DFT results

DFT-PBEsol predicts that VFeBi (#216) has a CBM effective mass of 0.58 m_0.

DFT-r2SCAN predicts that MgSiSb2O8 (Amm2) has a ρ of 4.702 g/cm³, an average nearest-neighbor distance of 1.832 Å, a lattice constant a of 5.863 Å, a lattice parameter b of 6.622 Å, a unit-cell parameter c of 7.711 Å and a mean distance d_avg of the 4 nearest atoms from the Sb site of 1.881 Å.

DFT-HSE06 gives a 2D form of Ge2MoCrSe6 (remark: not the ground state) a calculated Eg of 1.48 eV.

DFT-PBEsol predicts that SrTi2B2O7 (R32) (+1.5% uniaxial strain along [11-20]) (remark: doubtful: the gap is so narrow that the bands may be crossed or inverted) has a calculated Eg of 0.07 eV.

HSEsol predicts that VSnS4 (#10) has a calculated Eg of 0.00 eV.

DFT-PBE gives YBaCuFeO5 (P4mm) (-0.5% biaxial strain in the (001) plane) a net magnetization of 0.50 μ_B/atom.

DFT-r2SCAN gives ordered Nb0.5Ta0.5W (#10) (ε_biax = -1.6% in the (001) plane) a density of states N(E) averaged over approximately EF ± 0.2 eV of 0.680 states/eV per atom, an average electron speed at the Fermi level of 5.861 10⁵ m/s and an average of the two in-plane principal stresses (tension taken as positive) of -4.417 GPa.

LAK predicts that CaPd2Si2 (#139) has a density of states N(E) averaged over approximately EF ± 0.2 eV of 0.512 states/eV per atom.

SevenNet-0 (machine-learned potential) predicts that half-Heusler MnPtSb (remark: without LO-TO splitting) has a highest phonon wavenumber at q = 0 (without LO–TO splitting) of 168 cm-1.

DFT-PBEsol predicts that SrPbTi2O6 (P4mm) (remark: doubtful) has a CBM effective mass of 0.64 m_0.

GFN1-xTB (tight binding) gives In4AsP3 (Cc) a modulus of rigidity (Hill average) of 22.65 GPa, an isotropic Young's modulus in the Voigt–Reuss–Hill (VRH) scheme of 60.76 GPa, a highest Γ-point phonon frequency of the simulation cell of 341.8 cm-1 and a total energy minus that of the Cm configuration in which 42% of pairs are unlike of -0.833 meV/atom.

DFT-r2SCAN predicts that Sn2Si3Ge4C (#156) (2 GPa) has a calculated Eg of 0.00 eV.

revPBE gives CsVI3 (#194) (non-spin-polarized) (remark: doubtful: it includes the strain energy of another functional's geometry) an energy relative to the solution obtained from ferromagnetic initial spins of 1469 meV per V atom.

LAK gives a 2D form of BiSbTa2O4S4 (remark: doubtful) a hole effective mass (harmonic mean over directions) of 0.417 m_0.

PET-OMat-S (machine-learned potential) gives LuSc4N5 (#87) a modulus of rigidity (Hill average) of 147.6 GPa, an isotropic Young's modulus in the Voigt–Reuss–Hill (VRH) scheme of 350.9 GPa, a C11 of 378.6 GPa, a C12 of 91.19 GPa, a C13 of 95.10 GPa and a C33 of 371.4 GPa.

PET-OMat-S (machine-learned potential) gives ScB2N3 (#155) (remark: doubtful: it includes the strain energy of another functional's geometry) an E_f of -0.89 eV/atom.